Computed values

ordered Mo0.5W0.5Si0.5Ge1.5 [Cm, monoclinic], 2 + 2 superlattice
functional: r2SCAN meta-GGA
average distance d_avg from W to the 10 nearest atoms: 2.687 Å
average distance d_avg from Mo to the 10 nearest atoms: 2.685 Å